First-principles data

clean tungsten (110) surface, inhibitor layer of C6H6 (bound by C6H6 → C6H5* + ½ H2), 1.48 nm² periodic slab, molecular surface concentration 0.7 nm⁻²; r2SCAN+rVV10; fractional surface coverage by the molecules' van der Waals spheres 0.23; largest gap diameter 8.6 Å; mean molecular height above the surface, measured to the topmost atom 2.9 Å
bare TiN(100) surface, inhibitor layer of butanethiol (bound by BuSH → C4H9S* + ½ H2), 1.78 nm² periodic slab, molecular surface concentration 0.6 nm⁻²; r2SCAN+rVV10; fractional surface coverage by the molecules' van der Waals spheres 0.18; largest gap diameter 11.0 Å; mean molecular height above the surface, measured to the topmost atom 4.5 Å
amorphous SiO2 with 4.1 OH per nm², inhibitor layer of butylamine (bound by BuNH2 + OH* → C4H10N* + H2O), 1.45 nm² cell, 0.7 molecules per nm²; r2SCAN+rVV10 (remark: one patch of a glass that a learned potential made; the slab has a lower form; this layer may not form); fractional surface coverage by the molecules' van der Waals spheres 0.22; largest gap diameter 9.0 Å; mean molecular height above the surface, measured to the topmost atom 1.1 Å
clean molybdenum (110) surface, inhibitor layer of p-toluidine (bound by toluidine → C7H8N* + ½ H2), 1.54 nm² periodic slab, molecular surface concentration 0.7 nm⁻²; r2SCAN+rVV10; fractional surface coverage by the molecules' van der Waals spheres 0.30; largest gap diameter 7.6 Å; mean molecular height above the surface, measured to the topmost atom 2.8 Å